- YAl3N4 (space group Pm-3m): LC-ωPBE (remark: doubtful: it includes the strain energy of another functional's geometry) YN–AlN mixing energy (Fm-3m endmembers as reference) 514.8 meV/atom
- Y3AlN4 (space group Pm-3m): HSE (remark: doubtful: the cell and its end members may not have kept one structure) YN–AlN mixing energy (Fm-3m endmembers as reference) 316.1 meV/atom